Mo2NiAl9 in P1, neutral N(i), vs. pure elements, 36 atoms/cell / r²SCAN+rVV10 / energy of formation -0.2 eV
InAlPSb in P1 / HSEsol / computed largest eigenvalue gap in the neighborhood of the Fermi level 0.584 eV / computed gap between the highest occupied and lowest unoccupied levels 0.584 eV
GaSnTe in R-3m, nanosheet, 1 monolayer / r²SCAN+D3(BJ) / D(E) averaged from about 0.2 eV below to about 0.2 eV above E_F 0.041 states/eV per atom
TaFeCo4 in F-43m, neutral Ta vacancy, 24-atom cell, from the pure elements / HSE06 (remark: doubtful: it includes the strain energy of another functional's geometry) / energy of formation 2.4 eV
(100)-oriented TaIr2Cu surface in I4/mmm, 5.9-Å-thick slab / r²SCAN / specific surface energy 3.0 J/m2
Ga3PAs2 in Pm, neutral As vacancy (site 2 of 4), 24-atom cell, from the pure elements / r²SCAN / energy of formation 3.4 eV
(001)-oriented V11Pt surface in Immm, 18.7-Å-thick slab / HSE06 / D(E) averaged from about 0.2 eV below to about 0.2 eV above E_F 0.784 states/eV per atom
SbAs3Te6 in P2_1/m, Si(Sb), 1 in every 4 substituted / r²SCAN+rVV10 (remark: doubtful: it includes the strain energy of another functional's geometry) / substitution energy E_sub 0.9 eV
Hf2Zr3C5 in C2/m / r²SCAN / D(E) averaged from about 0.2 eV below to about 0.2 eV above E_F 0.129 states/eV per atom
(101)-oriented Hf5Fe4Al surface in P4/mmm, 12.2-Å-thick slab / GGA-PBEsol / workfunction 4.1 eV
MnCo5Ga6 in Immm, neutral Va(Ga) (14-fold site), 24-atom simulation cell / GGA-PBEsol / D(E) averaged from about 0.4 eV below to about 0.4 eV above E_F 0.636 states/eV per atom / spin polarisation in the vicinity of the Fermi level -22.62 % / total spin magnetic moment of the cell 4.878 μB / maximum spin magnetic moment on a single atom 2.740 μB
(110)-oriented Sc5CoNi4 surface in P4/mmm, 6.6-Å-thick slab / HISS (remark: doubtful) / workfunction 3.8 eV
TaRuCo2 in I4/mmm, neutral Ta vacancy, 32-atom cell, from the pure elements / r²SCAN / energy of formation 4.5 eV
(11-20)-oriented Ra2AsI surface in R-3m, 9.8-Å-thick slab / r²SCAN+D3(BJ)-ATM / ionization potential (IP) 3.0 eV
Hf3Cu4Si2 in P-62m, Ni substituting for Cu (12-fold site), 1 in 12 / vdW-DF2 / D(E) averaged from about 0.4 eV below to about 0.4 eV above E_F 0.365 states/eV per atom
(100)-oriented Cu2GeSTe2 surface in Imm2, 6.2-Å-thick slab / r²SCAN+SOC (remark: doubtful: it includes the strain energy of another functional's geometry) / specific surface energy 0.4 J/m2
Sn2Si9C in P3m1, P substituting for Si (site 6 of 9), 1 in 27 / HSE06 / D(E) averaged from about 0.4 eV below to about 0.4 eV above E_F 0.177 states/eV per atom
Ta5Nb3W8 in Cmm2 / GGA-PBEsol / D(E) averaged from about 0.4 eV below to about 0.4 eV above E_F 0.757 states/eV per atom / G_Hill 84.67 GPa / polycrystalline Young's modulus (Hill) 229.1 GPa / isotropic Poisson ratio (VRH) 0.353
Ag5ZnIn in P4/mmm, Mg(In), 1 in every 4 substituted / r²SCAN / a 4.192 Å / lattice parameter c 7.283 Å / mean distance between the dopant and its 12 nearest neighbours 2.932 Å / relative change in mean atomic volume -0.755 %
Ca2PtGe3 in P6/mmm, Ba(Ca) (next to 8 Ge and 4 Pt), 1 in every 8 substituted / HSEsol / D(E) averaged from about 0.4 eV below to about 0.4 eV above E_F 0.217 states/eV per atom
(010)-oriented Cd2HgTe3 surface in Imm2, 6.9-Å-thick slab / HSE06 / CBM depth below vacuum 3.6 eV
Cs4KH5, (11-20) film, about 9 Å thick (on the ordered crystal's own axes), with Tl for the outermost Cs / GGA-PBEsol / distance between the outermost atomic planes 6.474 Å / nearest-neighbor distance between a substituted site and the rest of the film 1.978 Å
Al4Si2SeS in I-4 / HSE06 / Debye temperature from elastic constants 448.1 K
Cu4Rh2TiAl5 in I4/mmm / r²SCAN / mean atomic volume 13 Å³/atom